Simulation summary

At the harmonic transition-state theory on rev-vdW-DF2 level, the Langmuir–Hinshelwood step cyclo[C(CHCH3)CH(O)CHCHCH](a) + O(a) → cyclo[C(CHCH2)CH(O)CHCHCH](a) + OH(a) over Rh(100) (remark: this method missed its lab check on barriers) shows a log10 of the forward reaction rate per site in s⁻¹ at unit coverages and 200 °C of 2.3, a log10 of the forward reaction rate per site in s⁻¹ at unit coverages and 300 °C of 4.1, a log10 of the forward reaction rate per site in s⁻¹ at unit coverages and 400 °C of 5.3 and a 300 °C reverse rate constant per site at unit coverages, log10(k/s⁻¹) of 1.4. At the harmonic transition-state theory on rev-vdW-DF2 level, the elementary step CH3CH2I* → CH2CH2I* + H* on the Ru(0001) surface precovered by 1.9 chd nm⁻² (1.59 nm² cell, chd: 1,3-cyclohexadiene) (remark: this method missed its lab check on clean surfaces' barriers; only an estimate, as no saddle converged; may be too fast, as any rise to the separated fragments isn't counted; a reactant or product has no intact minimum; further bonds break past the saddle) shows a log₁₀ of the forward rate constant kf (s⁻¹) at 200 °C of 3.3, a log₁₀ of the forward rate constant kf (s⁻¹) at 300 °C of 4.9 and a log₁₀ of the forward rate constant kf (s⁻¹) at 400 °C of 6.0. According to harmonic transition-state theory on rev-vdW-DF2, the reaction MoH2Cp2* → MoHCp2* + H* on Mo/Si-terminated tetragonal MoSi2(110) (remark: this method missed its lab check on barriers) has a log₁₀ of the forward rate constant kf (s⁻¹) at 200 °C of 9.6, a log₁₀ of the forward rate constant kf (s⁻¹) at 300 °C of 10.3, a log₁₀ of the forward rate constant kf (s⁻¹) at 400 °C of 10.7, a 300 °C reverse rate constant per site at unit coverages, log10(k/s⁻¹) of 12.5 and a log10 of the reactive sticking probability at 300 °C of 0.0. At the harmonic transition-state theory on optB88-vdW//rev-vdW-DF2 level, SiCl4* dissociation into SiCl3* and Cl* on Si-terminated Mo3Si(110) with 14.8 preadsorbed F atoms per nm² (cell cross-section 1.35 nm^2) (remark: the same calculation in rev-vdW-DF2 missed its lab check on clean surfaces' barriers; the surface itself rearranges; the layer has a lower arrangement that the search missed; the barrier may be too high, as the path starts above the reactants' lowest state; the layer rearranges into a higher form than its reference, and a lower one may exist; may include a further rebuilding of the surface; no saddle was found on the path) shows a log₁₀ of the forward rate constant kf (s⁻¹) at 200 °C of -10.9, a log₁₀ of the forward rate constant kf (s⁻¹) at 300 °C of -6.7 and a log₁₀ of the forward rate constant kf (s⁻¹) at 400 °C of -3.8. At the harmonic transition-state theory on optB88-vdW//rev-vdW-DF2 level, AlH(CH3)2I* → Al(CH3)2I* + H* on θ-CuAl2(101) (Al/Cu-terminated) (remark: the same calculation in rev-vdW-DF2 missed its lab check on barriers; a bond is so stretched that an adsorbate may be little more than its pieces; the barrier may be far too high, as the path may not begin at the reactant's lowest pose; the path may not begin at the reactant's pose; no saddle was found on the path) shows a log₁₀ of the forward rate constant kf (s⁻¹) at 200 °C of 10.1, a log₁₀ of the forward rate constant kf (s⁻¹) at 300 °C of 10.8 and a log₁₀ of the forward rate constant kf (s⁻¹) at 400 °C of 11.2. According to harmonic transition-state theory on rev-vdW-DF2, AlCl3(ads) → AlCl2(ads) + Cl(ads) on iPr-dad-precovered (1.2 nm⁻²) Al/Ni-terminated NiAl(110) (1.64 nm² cell, iPr-dad: 1,4-diisopropyl-1,4-diazabutadiene) (remark: this method missed its lab check on clean surfaces' barriers; may be too fast, as any rise to the separated fragments isn't counted) has a log₁₀ of the forward rate constant kf (s⁻¹) at 200 °C of 9.6, a log₁₀ of the forward rate constant kf (s⁻¹) at 300 °C of 10.2, a log₁₀ of the forward rate constant kf (s⁻¹) at 400 °C of 10.6 and a common logarithm of the reaction probability per surface collision from the gas phase at 300 °C, layer blocking not included of 0.0. At the harmonic transition-state theory on rev-vdW-DF2 level, the reaction Ir(MeCp)(cod)* → Ir(cod)* + (MeCp)* on Ir(211) (cod: 1,5-cyclooctadiene) (remark: this method missed its lab check on barriers; an adsorbate's ring lies on the surface, and has nearly left its metal) shows a log₁₀ of the forward rate constant kf (s⁻¹) at 200 °C of 10.1, a log₁₀ of the forward rate constant kf (s⁻¹) at 300 °C of 10.6 and a log₁₀ of the forward rate constant kf (s⁻¹) at 400 °C of 11.0. According to harmonic transition-state theory on r2SCAN+rVV10//rev-vdW-DF2, the decomposition of surface-bound NH3 to surface-bound NH2 and H on Mo(321) with 14.4 coadsorbed NH per nm² (cell cross-section 1.11 nm^2) (remark: the same calculation in rev-vdW-DF2 missed its lab check on clean surfaces' barriers; the search may have missed a lower arrangement of the layer) has a log₁₀ of the forward rate constant kf (s⁻¹) at 200 °C of 9.2, a log₁₀ of the forward rate constant kf (s⁻¹) at 300 °C of 9.8, a log₁₀ of the forward rate constant kf (s⁻¹) at 400 °C of 10.1 and a 300 °C reverse rate constant per site at unit coverages, log10(k/s⁻¹) of -3.4. According to harmonic transition-state theory on rev-vdW-DF2, the reaction SiI* → I* + Si* on Co/Si-terminated CoSi2(110) (remark: this method missed its lab check on barriers) has a log₁₀ of the forward rate constant kf (s⁻¹) at 200 °C of 8.5, a log₁₀ of the forward rate constant kf (s⁻¹) at 300 °C of 9.3, a log₁₀ of the forward rate constant kf (s⁻¹) at 400 °C of 9.8 and a 300 °C reverse rate constant per site at unit coverages, log10(k/s⁻¹) of 9.9. At the harmonic transition-state theory on optB88-vdW//rev-vdW-DF2 level, the reaction CoCp2* → Co(cyclo[CCHCHCHCH])(Cp)* + H* on Co/Si-terminated CoSi(100) precovered with 3.8 I per nm² (cell cross-section 1.56 nm^2) (remark: the same calculation in rev-vdW-DF2 missed its lab check on clean surfaces' barriers; the search may have missed a lower arrangement of the layer; may be too fast, as any rise to the separated fragments isn't counted) shows a log₁₀ of the forward rate constant kf (s⁻¹) at 200 °C of 10.1, a log₁₀ of the forward rate constant kf (s⁻¹) at 300 °C of 10.6 and a log₁₀ of the forward rate constant kf (s⁻¹) at 400 °C of 10.9. According to harmonic transition-state theory on rev-vdW-DF2, the reaction Al(hfac)I2* → AlI2* + hfac* on Al/Cu-terminated η2-CuAl(001) (axes b < c < a) (hfac: hexafluoroacetylacetonate) (remark: this method missed its lab check on barriers; DFT didn't follow the whole path) has a log₁₀ of the forward rate constant kf (s⁻¹) at 200 °C of 7.0, a log₁₀ of the forward rate constant kf (s⁻¹) at 300 °C of 8.2, a log₁₀ of the forward rate constant kf (s⁻¹) at 400 °C of 9.0, a 300 °C reverse rate constant per site at unit coverages, log10(k/s⁻¹) of 8.5 and a log10 of the reactive sticking probability at 300 °C of 0.0. According to harmonic transition-state theory on RPBE//rev-vdW-DF2, *CHNH2 → *CHNH + *H on the Al/Ru-terminated RuAl(110) facet has a log₁₀ of the forward rate constant kf (s⁻¹) at 200 °C of 4.7, a log₁₀ of the forward rate constant kf (s⁻¹) at 300 °C of 6.2, a log₁₀ of the forward rate constant kf (s⁻¹) at 400 °C of 7.3 and a 300 °C reverse rate constant per site at unit coverages, log10(k/s⁻¹) of 0.0. At the harmonic transition-state theory on rev-vdW-DF2 level, the dissociation of adsorbed Ta(CO)2 to adsorbed Ta(CO) and CO on N-terminated ε-TaN(10-11) (remark: this method missed its lab check on barriers) shows a log₁₀ of the forward rate constant kf (s⁻¹) at 200 °C of 4.1, a log₁₀ of the forward rate constant kf (s⁻¹) at 300 °C of 5.7 and a log₁₀ of the forward rate constant kf (s⁻¹) at 400 °C of 6.8. According to harmonic transition-state theory on rev-vdW-DF2, Ti(NH)I3* + H* -> Ti(NH)I2* + HI* on N/Ti-terminated TiN (100) (remark: this method missed its lab check on barriers; the path's real top is probably higher; only an estimate, as no saddle converged) has a log10 of the forward reaction rate per site in s⁻¹ at unit coverages and 300 °C of -0.4. According to harmonic transition-state theory on optB88-vdW//rev-vdW-DF2, the reaction MoCl4* + SiH3* → MoCl3* + SiH3Cl* on the Si-terminated Mo5Si3(110) surface (remark: the same calculation in rev-vdW-DF2 missed its lab check on barriers; a bond is so stretched that an adsorbate may be little more than its pieces; the barrier may be far too high, as the path may not begin at the reactant's lowest pose; the path may not begin at the reactant's pose) has a log10 of the forward reaction rate per site in s⁻¹ at unit coverages and 200 °C of -0.9, a log10 of the forward reaction rate per site in s⁻¹ at unit coverages and 300 °C of 1.6 and a log10 of the forward reaction rate per site in s⁻¹ at unit coverages and 400 °C of 3.3.